Calculated properties

Zr5C4 (R-3m) was studied in PET-OMAD-S (machine-learned potential), where its minimum optical phonon frequency ω_min at the Γ point (imaginary modes negative) equals 69.37 1/cm.